DFT results

## argutite (GeO2), complex of an oxygen monovacancy and arsenic incorporated on the germanium sublattice, charge 0, spin 1/2, about Cs symmetry, nucleus: O with 3 Ge at 1.85 to 1.94 Å, 1.94 Å from the atom with the most spin
HSE06 results
remark: this charge is never the stable one
isotropic part of the ¹⁷O hyperfine tensor: -75.5 MHz
anisotropic part b of the ¹⁷O hyperfine interaction (A∥ = a_iso + 2b): -10.5 MHz
¹⁷O quadrupole coupling constant: 7.72 MHz
asymmetry parameter η: 0.27
Voronoi spin population of the atom: 0.069 electrons
net s-electron spin within the atom's projector augmented-wave sphere: 0.008 electrons

## (La, P):HfO2, antipolar orthorhombic Pbca, La/(all cations) = 6.25%, P/(all cations) = 6.25%, fully relaxed, single Hf28La2P2O64 SQS
r2SCAN results
remark: not checked against measurements
shortest lattice parameter of the pseudocubic cell: 5.105 Å
intermediate-length cell edge in the pseudocubic setting: 5.122 Å
longest edge of the pseudocubic cell: 5.258 Å

## amorphous indium gallium oxide with an atomic In:Ga ratio of 3:1, In atom (bonded to 6 O; 4.00 Å from the defect) at an O vacancy with one H 3.7 Å away (charge -1; as H on metal; the missing O was bonded to 2 In and 1 Ga; the metals nearest to the vacant site are In at 2.0 Å, In at 2.0 Å, In at 3.4 Å, In at 3.4 Å and In at 3.5 Å)
HSE06 on r2SCAN geometries results
remark: such values missed their lab check, which had only other elements; a learned potential made the glass; metals trap two of the electrons, and in HSE06 such forms are almost never as stable as charge +1
C_Q(¹¹⁵In): 209 MHz

## rutile (TiO2), chromium incorporated on the titanium sublattice, total magnetic moment 2 μB for q = 0 and 3 μB for q = -1
HSE06 results
remark: depends on the cell's size; the host also self-traps holes; such barriers missed their lab check, and real ones can be far lower
ΔEb for hole capture, q = -1 (classical, from potential energy curves along the configuration coordinate): 0.00 eV
activation barrier for capture of a hole at charge -1, Marcus model: 0.00 eV

## the reaction Zr(CH2)(CH3)* → Zr(CH3)* + CH2* on Al-terminated D023-ZrAl3(110)
r2SCAN+rVV10//rev-vdW-DF2 results
remark: the same calculation in rev-vdW-DF2 missed its lab check; the saddle has no imaginary mode on a rigid slab
activation barrier relative to the adsorbed reactant: 1.04 eV

## Si(100)-2×1 slab with the dangling bond of every dimer atom saturated by one H, reaction Si-H* + Pt(acac)2 → Si-Pt(acac)* + Hacac (ligand exchange on a hydrogen-ended surface), 1.18 nm² surface cell
transition-state theory on rev-vdW-DF2//r2SCAN+rVV10 results
remark: not checked against measurements; a higher saddle may lie on the way; crowded by its periodic images
log10 of the rate constant (s⁻¹) for reaction from the adsorbed state at 100 °C: -1.4
log10 of the rate constant (s⁻¹) for reaction from the adsorbed state at 200 °C: 1.6
log10 of the rate constant (s⁻¹) for reaction from the adsorbed state at 300 °C: 3.6
log10 of the rate constant (s⁻¹) for reaction from the adsorbed state at 400 °C: 5.0

## hydroxylated monoclinic ZrO2(-111), with 2.3 terminal OH, 2.3 bridging OH and 2.3 H2O per nm², etch step *Zr + *OH + HCl(g) + H2O(g) → *Zr-Cl + H2O(g) + H2O(g) (HCl turning OH into H2O, with H2O as the proton's relay), 1.33 nm² cell
HSE06-D3(BJ)//r2SCAN+rVV10 results
remark: not checked against measurements; no saddle was found; the barrier from the intact adsorbed state is unknown
effective activation energy Ea,eff (largest rise from any state to any subsequent state, desorption included): 1.54 eV

## amorphous indium zinc oxide with an atomic In:Zn ratio of 1:5, Zn atom (bonded to 4 O; 3.73 Å from the defect) at an O vacancy (charge 0; the missing O was bonded to 1 In and 3 Zn; nearest metals Zn at 1.5 Å, Zn at 2.0 Å, Zn at 2.4 Å, In at 2.5 Å and Zn at 3.1 Å)
r2SCAN results
remark: such values missed their lab check; a learned potential made the glass
zinc-67 quadrupolar coupling C_Q: 13.1 MHz
electric field gradient asymmetry parameter: 0.84

## Ga replacing As near the interface between an Al2O3 overlayer and cation-terminated In0.5Ga0.5As(001), within the In0.5Ga0.5As layer, 4.7 Å from its lower (001) face (cation-terminated) adjoining Al2O3 at interface 2, first shell 2 Ga + 2 In
HSE06 results
remark: one site in one model; one charge is only metastable; not converged with the cell's size; this method missed its lab check
defect transition level (+2/+1) above EV of In0.5Ga0.5As: -0.24 eV
E_CBM(In0.5Ga0.5As) − ε(+2/+1): 0.76 eV
trap energy ET − EV for the +2/+1 transition, with respect to the a-Al2O3 valence band: 1.66 eV
separation between the amorphous Al2O3 conduction-band edge and the +2/+1 trap level, EC − Et: 3.77 eV
defect transition level (+1/0) above EV of In0.5Ga0.5As: -0.02 eV
E_CBM(In0.5Ga0.5As) − ε(+1/0): 0.54 eV

## theta-Al2O3 (C2/m), N on O's site next to Si on Al's site, charge +1, spin 1/2, on the Al site with 4 O at a mean 1.77 Å and the O site with 3 Al at a mean 1.79 Å, about C1 symmetry, nucleus: O with 1 Si at 1.64 Å and 2 Al at 1.97 to 1.98 Å, 2.69 Å from the atom with the most spin
DD-PBE0 on HSE06 geometries results
remark: the sign means little, as η is near 1
¹⁷O quadrupole coupling constant: -3.95 MHz

## La2Hf2O7 in the amorphous state, reaction La-O + NH3 → La-NH2 + H-O of one molecule with one La-O bond, representative site with a 2.55 Å La–O bond, target La bound to 8 O, leaving O bound to 1 Hf and 3 La inclined at 90°, 102° and 103° to the bond, post-reaction
r2SCAN+rVV10 results
remark: a learned potential made the glass; other bonds change too
La···O separation of the attacked centre and the leaving atom: 3.25 Å
distance from the molecule-derived N to the attacked La site: 2.73 Å
distance between the N of the molecule and the transferred H: 3.56 Å
distance between the leaving O and the transferred H: 0.98 Å

## 4H-SiC(0001), with one OH on each top Si atom, F atom (in CHF2; bonded to C; one of 2 alike) of reacted CF2 (turned into CHF2 (with H from the slab, on O)), coverage 1.02 per nm²
HSE06 ΔSCF on r2SCAN+rVV10 geometries results
remark: not checked against measurements; an idealized termination; other products may be lower
F 1s binding energy shift relative to F bonded to C in gas-phase CF2: -3.61 eV

## step in which adsorbed MoI4 and adsorbed SiH3 react to give adsorbed MoI3 and adsorbed SiH3I on Si-terminated Mo5Si3(110)
RPBE//rev-vdW-DF2 results
remark: only an estimate, as no saddle converged
activation energy Ea (reference: reactants adsorbed separately): 1.32 eV

## initially bare MgO(100), after replacing 0.7 O per nm² by S, 1.41 nm² cell
r2SCAN+rVV10 results
avg. Bader partial charge, added S on 4 Mg: -1.68 e
⟨d(S–Mg)⟩ for added S bonded to 4 Mg: 2.446 Å

## α-quartz SiO2, complex of zirconium incorporated on the silicon sublattice and arsenic incorporated on the silicon sublattice, charge 0, spin 1/2, about C1 symmetry, nucleus: As with 4 O at 1.72 to 1.86 Å, part of the defect and with the most spin
DD-PBE0 on HSE06 geometries results
remark: this charge is never the stable one
quadrupole coupling constant e²qQ/h of ⁷⁵As: -117 MHz
Voronoi spin population of the atom: 0.449 electrons

## Pb-doped Sr4Ti3O10 (Ruddlesden-Popper phase, 4 Sr replaced per 2 formula units), lowest-energy configuration found, zero stress, SG P1, ideal RP-cell axes a ≤ b
r2SCAN+rVV10 results
remark: not checked against measurements; its symmetry isn't settled; includes local shifts around the defects
avg. Ti polar shift ∥ a: 0.000 Å
mean Ti polar displacement along the b axis: 0.038 Å
c component of the average Ti polar displacement: 0.002 Å